Calculated properties

Compound, Symmetry, System, Method, Remark, Surface energy [J/m2], experimental value
Ge1 Ni1 Pt5 Si2, Amm2, "(010) surface plane, 5.8-Å-thick slab", PET-OMat-S (machine-learned potential), -, 1.49, -
CaRuP (calcium ruthenium phosphide), P4/nmm, "(100) surface plane, 12.1-Å-thick slab", MS-PBEl, doubtful: it includes the strain energy of another functional's geometry, 1.18, -
Mg3Pd3Ga2, Cmcm, "(001) surface, 19.6 Å film", HSE03, doubtful: it includes the strain energy of another functional's geometry, 0.98, -
intermetallic La3Co, Pnma, "(001) surface plane, 13.0-Å-thick slab", AM05, doubtful: it includes the strain energy of another functional's geometry, 1.14, -
bct Sn, I4/mmm, "(001) surface plane, 21.9-Å-thick slab", hybrid DFT (HSE06), doubtful: it includes the strain energy of another functional's geometry, 0.37, Sn (I41/amd): mean surface energy 0.68 J/m² (at the melting point)
Ba2 O2 Se1 Te1 Zn2, P3m1, "(11-20) surface plane, 8.4-Å-thick slab", hybrid DFT (HSE06), -, 0.38, -
N1 Nb1 O3 Zr1, P2_1, "(100) surface plane, 5.0-Å-thick slab", DFT (PBEsol), -, 1.14, -
intermetallic Pd7In, I4/mmm, "(100) surface plane, 7.8-Å-thick slab", vdW-DF-cx, doubtful: it includes the strain energy of another functional's geometry, 1.92, -
Ta5Rh, P4/mmm, "(110) surface, 6.9 Å film", hybrid DFT (HSE06), doubtful: it includes the strain energy of another functional's geometry, 2.75, -
intermetallic ScRhPtIn, I-4m2, "(100) surface plane, 6.4-Å-thick slab", HSE12s, doubtful: it includes the strain energy of another functional's geometry, 1.60, -
intermetallic Ni5Sn, Cmmm, "(100) surface plane, 3.7-Å-thick slab", DFT (r2SCAN), doubtful: it includes the strain energy of another functional's geometry, 1.87, -
intermetallic In6Al7, R-3m, "(10-11) surface plane, 4.8-Å-thick slab", HISS, doubtful: it includes the strain energy of another functional's geometry, 0.67, -
SrAu2SnSe4 (strontium gold tin selenide), I222, "(100) surface plane, 10.2-Å-thick slab", DFT (PBEsol), -, 0.64, -
BaCaSi, Pnma, "(010) surface, 10.0 Å film", rMS-RPBEl, doubtful: it includes the strain energy of another functional's geometry, 0.59, -
intermetallic CuZnBi, F-43m, "(110) surface plane, 4.4-Å-thick slab", DFT (r2SCAN), -, 0.29, -
intermetallic Nb2Mo3, C2/m, "(100) surface plane, 6.5-Å-thick slab", PET-OMat-S (machine-learned potential), -, 2.56, -
CrMnAl2, P4mm, "(110) surface, 6.1 Å film", DFT (PBEsol), -, 2.00, -
intermetallic Ti6Ta2Mo, P-3, "(11-20) surface plane, 11.8-Å-thick slab", EAM (force field), doubtful, 1.60, -
KSr2RuO5 (potassium strontium ruthenium oxide), Immm, "(100) surface plane, 7.7-Å-thick slab", DFT (PBEsol), not the ground state, 0.76, -
F2 Ra2 Te1, I4/mmm, "(100) surface plane, 8.9-Å-thick slab", DFT (r2SCAN), -, 0.71, -
InPS2Se2, C2, "(100) surface, 5.9 Å film", DFT (PBEsol), -, 0.32, -
Ga2PSb, P3m1, "(11-20) surface, 10.2 Å film", PET-OMat-S (machine-learned potential), -, 0.34, -
Ba2In2Bi2P (barium indium bismuth phosphide), C2/m, "(010) surface plane, 10.8-Å-thick slab", r2SCAN+D3(BJ), doubtful: it includes the strain energy of another functional's geometry, 0.70, -
intermetallic WRhPt, Imm2, "(100) surface plane, 4.1-Å-thick slab", r2SCAN+SOC, doubtful: it includes the strain energy of another functional's geometry, 2.77, -